Calculated properties

Compound & Space group & Method & Remark & Theoretical band gap [eV] \\
\hline
Dy2SiAt2 & R-3m & HSE & 4f levels left out & 0.36 \\
orthorhombic Li$_{2}$EuGe & No. 59 & HSE & - & 0.00 \\
Na2PmHoS4 & P2/m & HSE & 4f levels left out & 3.12 \\
monoclinic Na$_{2}$Mn$_{2}$TaSe$_{6}$ & No. 12 & HSE & - & 0.00 \\
RbK2AsCl6 & R3 & HSE & - & 4.55 \\
triclinic ZnNiF$_{4}$ & No. 2 & HSE & - & 5.45 \\
tetragonal RbAg$_{2}$Br$_{4}$ & No. 131 & HSE & - & 0.00 \\
triclinic GeAsP & No. 1 & HSE & - & 0.68 \\
trigonal SrGaSiH & No. 156 & HSE & - & 0.96 \\
monoclinic YCrI$_{6}$ & No. 5 & HSE & - & 1.89 \\
Na2SrUF8 & I-4m2 & HSE & - & 3.43 \\
Rh8SnSb2 & Immm & HSE & - & 0.00 \\
In4SeS3 & Pmn21 & HSE & - & 1.49 \\
UPa$_{2}$K$_{2}$Te$_{6}$ & C2/m & HSE & - & 0.00 \\
rhombohedral Na$_{3}$Ga$_{3}$GeO$_{8}$ & No. 166 & HSE & - & 5.19 \\
hexagonal K$_{4}$Na$_{2}$BiP & No. 187 & HSE & - & 0.49 \\